crystal	space group	functional	ΔH_f [eV/atom]	expt.
C4H6S6	C2	r²SCAN+D4	0.04	-
Si5TeO12	C2	DFT (r2SCAN)	-2.64	-
ScLi3Br6	C2/m	DFT (r2SCAN)	-1.81	-
NaCsS	P63/mmc	DFT (r2SCAN)	-1.22	-
Zn2SiTe4	I-42m	r²SCAN+rVV10	-0.33	-
Ti3SrBa2O9	Cmm2	DFT (r2SCAN)	-3.42	-
BaSi2O5	Cmc21	DFT (PBE)	-2.87	BaSi2O5 (Pnma): formation enthalpy -609 kcal/mol (298 K)
Ca2KSb2	I4/mmm	DFT (r2SCAN)	-0.84	-